Computed values

When Hf<sub>2</sub>SiC (P6<sub>3</sub>/mmc) is calculated with DFT-r2SCAN, the elongation of the equilibrium crystal shape is 1.3, the flatness of the minimum-surface-energy crystal shape is 1, the percentage of total facet area from the dominant form in the equilibrium morphology is 42 %, the surface energy weighted by Wulff facet area fractions is 2.09 J m⁻², the E<sub>f</sub> of a 5 nm nanoparticle is -0.588 eV/atom and the equilibrium morphology sphericity is 0.94.
We ran PBEsol, with HSE06's band energies on BaZnO<sub>2</sub> (P3<sub>1</sub>21) (carriers: electrons) and found that its electron mobility μ<sub>e</sub> along the most favorable axis, from full electron–phonon matrix elements is 72 cm2/V·s, its basal-plane electron mobility (tetragonal, trigonal or hexagonal crystal) is 62 cm2/V·s, its μ<sub>e</sub> ∥ c in a uniaxial crystal is 72 cm2/V·s, its weighted electron mobility μ(m*<sub>DOS</sub>/m<sub>e</sub>)^(3/2) is 16 cm2/V·s, its electron transport relaxation time τ<sub>e</sub> is 15 fs and its absolute value of the Seebeck coefficient S at n = 10¹⁸ cm⁻³ (n-type, same model) is 330 μV K⁻¹.
We ran r2SCAN+rVV10 on a (111)-oriented TeSe<sub>5</sub> surface (C2) and found that its E<sub>surf</sub> is 0.26 J m⁻².
When Sr(NO<sub>3</sub>)<sub>2</sub> (Pa-3) is calculated with the Bethe-Salpeter equation (on r2SCAN's bands), the BSE binding energy of the lowest singlet exciton is 4.185 eV, the energy of the first bright exciton relative to the lowest singlet exciton is 2802 meV, the energy difference ΔE between the first non-dark singlet state and the lowest singlet state is 2604 meV and the exciton singlet–triplet splitting is 405.0 meV.
We ran DFT-r2SCAN on DyScTe (P4/nmm) and found that its ΔH<sub>f</sub> is -1.01 eV/atom.
When Y<sub>2</sub>Ta<sub>3</sub>Ge<sub>4</sub> (P2<sub>1</sub>/c) is calculated with DFT-r2SCAN, the ΔH<sub>f</sub> is -0.71 eV/atom.
We ran DFT-r2SCAN on the (001) surface of Sc2PtSi (Amm2) (remark: on the first side of (001), with the saddle 0.56 eV below the gas) and found that its r2SCAN H<sub>2</sub>S(g) dissociative chemisorption barrier is 0.00 eV.
When Au<sub>12</sub>ZnIn<sub>3</sub> (Pmm2) is calculated with DFT-r2SCAN, the calculated energy gap is 0.00 eV.
We ran DFT-r2SCAN on a (110)-oriented Nb<sub>3</sub>Ni<sub>2</sub>Si surface (Fd-3m) (remark: on the Ni side of (110), next to Nb) and found that its r2SCAN E<sub>act</sub> for H<sub>2</sub>O_ads dissociation is 0.12 eV.
We ran r2SCAN+rVV10 on ErHg<sub>2</sub>Pb (P4/mmm) and found that its ΔH<sub>f</sub> is -0.41 eV/atom.
When LiYOSe (P4/nmm) is calculated with DFT-HSE06, the calculated minimum vertical gap between the valence and conduction bands is 3.58 eV, the calculated E<sub>g</sub>^SOC is 3.44 eV, the crystal density is 4.71 g/cc and the ΔE vs. competing phases is 21 meV/atom.
We ran DFT-r2SCAN on a (11-24)-oriented HfTiB<sub>4</sub> surface (P6/mmm) and found that its vacuum work function is 4.12 eV.
When SmCuCd (P-62m) is calculated with DFT-r2SCAN, the cell volume per atom is 21.5 Å³ per atom.
We ran r2SCAN+rVV10 on InGaTe<sub>3</sub> (Cc) and found that its total magnetic moment per atom is 0.00 Bohr magnetons per atom.
We ran DFT-r2SCAN on Zr2Ti2GaC3 (P63/mmc) and found that its ΔH<sub>f</sub> is -0.90 eV/atom.
When YMoN<sub>2</sub> (P2/c) is calculated with DFT-r2SCAN, the total magnetic moment per atom is 0.00 Bohr magnetons per atom.
We ran r2SCAN+rVV10 on NaSb<sub>4</sub>Te<sub>7</sub> (P-3m1) and found that its surface energy for the energetically favored orientation and termination is 0.16 J m⁻² and its work function Φ for the most stable facet and termination is 4.89 eV.
We ran r2SCAN+rVV10 on La<sub>3</sub>AuO (Pm-3m) and found that its total magnetic moment per atom is 0.00 Bohr magnetons per atom.
When HfF4 (I4/mmm) (no spin) is calculated with DFT-r2SCAN, the ΔH<sub>f</sub> is -3.98 eV/atom. In the lab, HfF4 (monoclinic, C2/c) shows a formation enthalpy of -461.4 kcal/mol, or -4.002 eV/atom (298 K).
When Zn<sub>4</sub>TeSe<sub>3</sub> (Pmm2) is calculated with G0W0 from r2SCAN (with r2SCAN's spin-orbit coupling added), the calculated spin-orbit-corrected G0W0 minimum direct gap is 2.19 eV and the calculated G0W0+SOC direct–fundamental gap difference is 0.00 eV.
We ran DFT-r2SCAN on a (101)-oriented Zr<sub>4</sub>C<sub>3</sub>O surface (C2/m) and found that its E<sub>surf</sub> is 1.64 J m⁻².
When Li<sub>2</sub>Mn(CO<sub>3</sub>)<sub>2</sub> (Fdd2) is calculated with DFT-HSE06, the calculated energy gap is 5.44 eV.
When a (001)-oriented V<sub>4</sub>Ru<sub>5</sub>Zn surface (P4/mmm) is calculated with DFT-r2SCAN, the E<sub>surf</sub> is 2.05 J m⁻².
When a (105)-oriented Nb<sub>2</sub>Mo surface (I4/mmm) is calculated with DFT-r2SCAN, the E<sub>surf</sub> is 2.65 J m⁻².
When MnCo<sub>5</sub>Al<sub>4</sub> (R-3m) is calculated with DFT-r2SCAN (remark: the magnetic order is undecided), the total magnetic moment per atom is 0.00 Bohr magnetons per atom.
We ran DFT-HSE06 on CaMgGeO4 (Pnma) and found that its calculated minimum vertical gap between the valence and conduction bands is 5.59 eV, its calculated E<sub>g</sub>^SOC is 5.58 eV, its crystal density is 3.71 g/cc and its ΔE vs. competing phases is -6 meV/atom.
We ran r2SCAN+rVV10 on AgCdGaTe<sub>3</sub> (Cm) and found that its calculated minimum vertical gap between the valence and conduction bands is 0.30 eV.
When Hg<sub>3</sub>S<sub>2</sub>F<sub>2</sub> (I2<sub>1</sub>3) is calculated with r2SCAN+rVV10, the shear modulus is 11 GPa and the tensile modulus is 30 GPa.
When YRh<sub>4</sub>Ga<sub>3</sub> (R-3m) is calculated with DFT-r2SCAN, the shear modulus is 55 GPa and the tensile modulus is 148 GPa.
We ran DFT-r2SCAN on tetragonal spinel LiZnNbO4 (P4322) and found that its shear modulus is 52 GPa and its tensile modulus is 138 GPa.
We ran r2SCAN+rVV10 on Na<sub>2</sub>Au<sub>3</sub>Bi<sub>5</sub> (Ibam) (remark: with spin-orbit coupling) and found that its ΔE vs. competing phases is 143 meV/atom.
We ran DFT-r2SCAN on LaCoAl<sub>3</sub>Si (Pmma) and found that its calculated energy gap is 0.00 eV.